Calculated properties

gaseous AlCl(SMe)⁻, singlet, anion of: chloro(methanethiolato)aluminium by ωB97X-D3(BJ) -> Al-Cl internuclear distance 2.271 Å, Al-S internuclear distance 2.304 Å, angle Cl-Al-S 95 degrees
Al3 Ti1 (No. 139), aluminum-site zinc (Zn_Al), energetically preferred inequivalent site, rich-limit μ set by the bulk elements or by vacancies forming spontaneously, secondary compounds excluded by r²SCAN (remark: not checked against measurements) -> solution energy of Zn under Ti-rich conditions, relative to bulk Zn -0.05 eV, solution energy of Zn under Al-rich conditions, relative to bulk Zn 0.53 eV
pair of neutral K and Lu atoms in vacuum, lowest-energy electronic solution found, vs. two non-interacting atoms by scalar-relativistic CCSD(T) (remark: not checked against measurements) -> pair interaction energy at an interatomic distance of 2.8 Å 0.521 eV, pair interaction energy at an interatomic distance of 3 Å 0.274 eV, pair interaction energy at an interatomic distance of 3.25 Å -0.043 eV
polar orthorhombic (Pca21) HfO2 with Sr on 9.38% of the cation sites and compensating vacancies on 4.69% of the O sites, stress-free, one quasi-random Hf29Sr3O61 cell, single domain, axis 1 the long one and 3 along the polarization as counted from fluorite by HSE06 (remark: not checked against measurements; the polar phase is strongly distorted; uncertain, as one strain is very soft; functionals disagree widely) -> piezoelectric charge coefficient (d33) -308.9 pm/V
HfO₂ in the tetragonal P42/nmc phase with 3.12% indium and 3.12% tantalum substitution on the cation sublattice, cell and ions relaxed to zero stress, single Hf₃₀InTaO₆₄ SQS cell by LDA (remark: not checked against measurements) -> computed band gap (counting any defect levels) 3.93 eV
HfF4(100) with one added HfF4 unit, reaction Hf* + 4 F* + Zn(C2H5)2(g) → HfF3(C2H5)(g) + ZnF(C2H5)(g) at the added Hf atom (originally bonded to 6 F), 1.52 nm² cell by RPBE//r2SCAN+rVV10 (remark: r2SCAN+rVV10 missed its lab check on which materials etch) -> total reaction energy per atom removed 0.91 eV
the gas-phase reaction TiCp2Me2 + NH3 → TiCpMe2(NH2) + CpH by PBE0-D3(BJ) -> magnitude of the imaginary frequency at the transition state 1060 cm^-1, dTS(N-H), breaking bond 1.428 Å, dTS(Ti-C), breaking bond 3.910 Å, forming C-H bond length in the transition state 1.320 Å, forming Ti-N bond length in the transition state 2.010 Å
Si, arsenic interstitial defect (Asᵢ), at the lowest point of the migration energy curve by DD-r2SCAN (remark: the same calculation in r2SCAN missed its lab check) -> relaxation volume in charge state -1 with the Fermi level at the valence band maximum 18.4 Å^3, relaxation volume of the defect with charge -1, electron chemical potential at the CBM 21.1 Å^3
pristine AlN(101̄0), C atom (bonded to 3 H and Ga, and to Al of the surface) of intact adsorbed GaMe3, adsorption density 1.08 nm⁻² by r2SCAN on r2SCAN+rVV10 geometries (remark: partly dissociated, with a bond stretched by over 18%; at best metastable, as a reacted form is lower) -> Bader atomic charge q(C) in the electronic ground state -0.74 e, atoms-in-molecules (AIM) charge on C with the core vacancy present and its charge counted -1.38 e, Bader electrons gained by the adsorbate upon core-hole creation (overestimates the charge transfer) 0.18
Au1 In2 Na1 (No. 63), cell edges ordered a < c < b by r²SCAN -> unit-cell parameter a 4.504 Å, b-axis lattice constant 10.383 Å, lattice parameter c 7.923 Å
formation of C₂H₄* and H* from adsorbed C₂H₅ on (010)-oriented ScSi with Sc/Si surface termination (Miller indices for c < a < b) by rev-vdW-DF2 (remark: not checked against measurements) -> ΔE_rxn (species adsorbed separately) 0.42 eV
alpha-GeSe (No. 62), germanium-site sodium (Na_Ge) by r2SCAN+rVV10 -> Bader charge of the Na atom in charge state -1 0.85 e
monoclinic HfO₂ (No. 14), copper interstitial defect (Cuᵢ), charge 0, spin 1/2, about C1 symmetry, nucleus: Hf with 7 O at 2.08 to 2.26 Å and 1 Cu at 2.70 Å, 2.7 Å from the atom with the most spin by PBEsol on HSE06 geometries (remark: hardly checked against measurements for such a metal; this charge is never the stable one; the orbital term is left out, and may be large; the isotropic part lacks core polarization) -> ¹⁷⁷Hf isotropic hyperfine parameter a_iso -1.01 MHz, ¹⁷⁷Hf anisotropic hyperfine parameter b (A∥ = a + 2b) 3.47 MHz
α-Al₂O₃ (No. 167), vacancy on the aluminum sublattice (V_Al), charge +1, spin 1, about C1 symmetry, nucleus: O with 3 Al at 1.87 to 1.93 Å, with the most spin, mean of 2 alike by HSE06 (remark: the state is in doubt) -> site-projected net spin of p character (PAW sphere) 0.645 electrons
initially clean diamond(100)-(2×1) with symmetric dimers after adsorption of 11.9 H atoms per nm², removal of one surface atom as CH(g), surface unit cell of 1.01 nm² by HSE06//r2SCAN+rVV10 (remark: not checked against measurements; an upper bound; r2SCAN+rVV10's magnetism here may be an artefact) -> E_removal (easiest site found, any ligands from the surface) 10.93 eV
amorphous 10:1:1 indium-gallium-zinc oxide, In atom (bonded to 5 O; 3.88 Å from the defect) at an O vacancy holding two H (charge +2; as one H on metal and a hydroxyl; the missing O was bonded to 3 In; nearest metals In at 1.8 Å, In at 2.3 Å, In at 2.3 Å, In at 3.2 Å and In at 3.6 Å) by LAK on r2SCAN geometries (remark: such values missed their lab check, which had only other elements; a learned potential made the glass) -> nuclear quadrupole interaction constant C_Q(¹¹⁵In) 170 MHz
reaction RhCp(CO)* → Rh(Cp)* + CO* on Si-terminated MnP-type RhSi(011) (axes b < a < c) by r2SCAN+rVV10//rev-vdW-DF2 (remark: the same calculation in rev-vdW-DF2 missed its lab check) -> energy barrier for the surface reaction from the adsorbed initial state 0.04 eV
pristine TiN(100), reaction MoO2Cl2 → MoO2Cl* + Cl* at a full inhibitor layer of bis(dimethylamino)dimethylsilane (bound by SiMe2(NMe2)2 → SiC4H12N* + C2H6N*; 1.1 per nm²), 1.78 nm² surface unit cell by r2SCAN+rVV10 (remark: not checked against measurements) -> ΔEr for forming the adsorbed products from the non-interacting reactants -4.14 eV
Ge, divacancy (V2) (V_Ge–V_Ge), at the measured lattice, charge -2, spin 1, about C2h symmetry, nucleus: Ge with 3 Ge at 2.48 to 2.52 Å, with the most spin, mean of 4 alike by PBEsol on HSE06 geometries (remark: the ground state is unsure; probably depends on the cell's size) -> ∫(ρ↑ − ρ↓) dV over the atom's Voronoi cell 0.099 electrons
a free-standing (001) film of 6 cation layers cut from monoclinic (P21/c) Hf0.5Zr0.5O2, Hf and Zr in alternate planes, at +1.5% biaxial strain, bare by r2SCAN+rVV10 (remark: not checked against measurements) -> in-plane stress along the 5.18 Å cell edge in the bulk crystal at the same strain (tensile positive) 5.83 GPa, in-plane stress perpendicular to the 5.18 Å cell edge in the bulk crystal at the same strain (tensile positive) 6.82 GPa, absolute in-plane shear stress of the equally strained bulk along the 5.18 Å lattice vector 0.00 GPa, diagonal component of the surface stress tensor along the 5.18 Å cell edge (tension positive) 2.31 N/m, surface stress ⊥ 5.18 Å cell edge (+ tensile, − compressive) 2.64 N/m, absolute shear surface stress along the 5.18 Å lattice vector 5.47 N/m
amorphous Si₃N₄ surface with 4.3 NH₂ nm⁻² and 4.3 NH nm⁻², HfCl4 adsorbed on a full inhibitor layer of dichlorodimethylsilane (bound by SiMe2Cl2 + H* → SiC2H6Cl* + HCl; 2.6 per nm²), less one molecule per cell,, 1.16 nm² surface unit cell by transition-state theory on rev-vdW-DF2//r2SCAN+rVV10 (remark: not checked against measurements; one patch of a glass that a learned potential made; the slab has a lower form; with estimated vibrations) -> activation energy of non-dissociative desorption at 250 °C (Arrhenius) 1.39 eV, lg(k_des/s⁻¹), molecular desorption, T = 150 °C 2.2, lg(k_des/s⁻¹), molecular desorption, T = 250 °C 5.4, lg(k_des/s⁻¹), molecular desorption, T = 350 °C 7.5
MoF5 adsorbed on Mo/N-terminated β-Mo2N(001) by optB88-vdW//rev-vdW-DF2 (remark: the same calculation in rev-vdW-DF2 missed its lab check) -> energy of adsorption (negative = exothermic) -5.56 eV, ΔEf (vs. Mo(s), HF(g), H₂(g)) -6.59 eV
alpha-quartz SiO₂, tin-oxygen pair (Sn_Si–Oᵢ), charge +2, spin 1, about C1 symmetry, nucleus: O with 1 O at 1.22 Å, part of the defect and with the most spin by HSE06 -> isotropic ¹⁷O HFCC -39.3 MHz, ¹⁷O axial hyperfine parameter b with A∥ = a + 2b 56.2 MHz, ¹⁷O quadrupole coupling constant -8.05 MHz, η_EFG 0.36, ∫(ρ↑ − ρ↓) dV over the atom's Voronoi cell 1.179 electrons, s-orbital spin population in the atom's PAW sphere 0.016 electrons
a-InGaZnO₄ (cooling rate 270 K/ps), O atom (bonded to 1 Ga and 3 Zn; 2.78 Å from the defect) at interstitial H (charge -1; as H on metal; nearest metals Zn at 1.6 Å, Zn at 1.8 Å, In at 2.7 Å, Zn at 3.2 Å and Zn at 3.6 Å) by r²SCAN (remark: not checked against measurements; a learned potential made the glass; the structure isn't a minimum in HSE06; usually not the lowest form at this charge; without the cell's charged background, about 0.2 eV higher per unit of positive charge; with the core hole its sign may differ) -> initial-state ΔBE(O 1s) vs. the O mean in the defect-free film -0.30 eV, O 1s binding energy shift in the initial-state approximation, relative to the same atom without the defect -0.22 eV
elementary step CH₃CH* → CH₂CH* + H* on the Al-terminated (110) surface of γ-TiAl by rev-vdW-DF2 (remark: not checked against measurements) -> ΔE_rxn (species adsorbed separately) 0.05 eV
pair of neutral Ar and Ga atoms in vacuum, most stable electronic state found by scalar-relativistic r2SCAN -> highest occupied molecular orbital (HOMO) energy at r = 1.1 Å -2.47 eV, highest occupied molecular orbital (HOMO) energy at r = 1.2 Å -2.49 eV, highest occupied molecular orbital (HOMO) energy at r = 1.3 Å -2.51 eV, highest occupied molecular orbital (HOMO) energy at r = 1.4 Å -2.54 eV, highest occupied molecular orbital (HOMO) energy at r = 1.5 Å -2.56 eV, highest occupied molecular orbital (HOMO) energy at r = 1.6 Å -2.59 eV
LiLaGe2 (Pnma), r2SCAN structure, axes b < a < c by LAK + Boltzmann transport with a constant mean free path (remark: not checked against measurements) -> three-axis average of the transverse orbital MR at a field-mean free path product of 100 T nm 2.1 %, three-axis average of the transverse orbital MR at a field-mean free path product of 1000 T nm 62 %, orbital contribution to the longitudinal magnetoresistance at Bλ = 100 T nm, averaged over x, y and z 0.70 %, orbital contribution to the longitudinal magnetoresistance at Bλ = 1000 T nm, averaged over x, y and z 15 %
Si2 V1 (No. 180), randomly distributed substitutional V on Si sites, 12.2 defects per 100 lattice sites, i.e. 18% of the Si sublattice by GGA-PBEsol -> typical V–V NN distance 2.53 Å, typical distance d(V–Si) to the closest Si atom 2.49 Å, typical Si–Si NN distance 2.49 Å
gas-phase reaction e + OsBr₄ → OsBr₃ + Br⁺ + 2e by CCSD(T)//ωB97X-D3(BJ) (remark: not checked against measurements; a ground state's spin is unsure) -> thermochemical reaction threshold ΔE(0 K) 14.16 eV
W substituting for Si at the (110) twin boundary in MnP-type NiSi, one solute atom per 0.68 nm² by r²SCAN (remark: not checked against measurements) -> impurity segregation energy at the most favourable site with respect to a substitutional lattice site in bulk NiSi (negative = exothermic) -1.41 eV
amorphous SiCN:H with a hydrogen content of 39 at.% (simulation cell Si₃₆N₂₂C₂₈H₅₄), reaction Si-CH3 + H2O → Si-OH + CH4 of one molecule with one Si-CH3 bond, pre-reaction complex at one representative 1.86 Å Si–C bond, attacked Si coordinated by 2 N and 2 C, leaving C by 3 H and 1 Si at 110°, 110° and 113° to that bond by r2SCAN+rVV10 (remark: the glass is a bond-switching model) -> separation between the Si under attack and the departing C 1.86 Å, distance from the molecule-derived O to the attacked Si site 4.56 Å, d(O_molecule–H_transferred) 0.98 Å, distance between the leaving C and the transferred H 4.38 Å
Mo(110)-(2×1) with 0.5 ML of O in threefold hollow sites, Cl atom (bonded to 3 Mo of the surface; one of 2 alike) of reacted Cl2 (split into 2 × Cl (on Mo)), adsorption density 0.89 nm⁻² by r2SCAN on r2SCAN+rVV10 geometries (remark: other products may be lower) -> Bader atomic charge q(Cl) in the electronic ground state -0.54 e, atoms-in-molecules (AIM) charge on Cl with the core vacancy present and its charge counted -0.03 e, Bader electrons gained by the adsorbate upon core-hole creation (overestimates the charge transfer) 0.50